Calculated properties

## MgScNO (P4/mmm), at p = 7.5 GPa
DFT (r2SCAN) results
change in volume: -3.610 %

## ordered YSc0.5In0.5N2 (I4/mmm), at p = 6 GPa
DFT (r2SCAN) results
change in volume: -3.124 %

## Ga3AsSb2 (P3m1), at p = 4 GPa
DFT (r2SCAN) results
change in volume: -5.854 %

## ordered In0.6Ga0.4As0.8Sb0.2 (R3m), at p = 1.5 GPa
DFT (r2SCAN) results
change in volume: -2.456 %

## ordered CrS1.5Se0.5 (P3m1), at p = 2 GPa
r²SCAN+D3(BJ) results
change in volume: -4.259 %

## ZrGaAl2 (I4/mmm), at p = 20 GPa
DFT (r2SCAN) results
change in volume: -12.81 %

## H4PbNCl3 (R3), at p = 8 GPa
DFT (r2SCAN) results
change in volume: -17.41 %

## AlBN2 (P-4m2), at 5 GPa
DFT (r2SCAN) results
change in volume: -1.724 %

## HfTiAu2 (P4mm), at 5 GPa
DFT (r2SCAN) results
change in volume: -3.003 %

## BaPdGe3 (I4mm), at p = 2 GPa
DFT (r2SCAN) results
change in volume: -2.501 %

## NbSnS2Se2 (P-6m2), at 0.5 GPa
r²SCAN+D3(BJ) results
change in volume: -1.284 %

## ordered Mg0.5Zn0.5O (P-4m2), at p = 4.5 GPa
DFT (r2SCAN) results
change in volume: -2.980 %

## ScNb2Mn3 (P4/mmm), at p = 8 GPa
DFT (r2SCAN) results
remark: doubtful: the cells may be in different spin or electronic states, so their differences needn't come from the stated change
change in volume: -6.587 %

## Al3B4N7 (R3m), at 2.5 GPa
DFT (r2SCAN) results
change in volume: -0.898 %

## rutile VO2 (P42/mnm), at 2.5 GPa
DFT (r2SCAN) results
change in volume: -0.991 %

## COS (R3m), at p = 1.5 GPa
HSE06+D3 results
change in volume: -16.39 %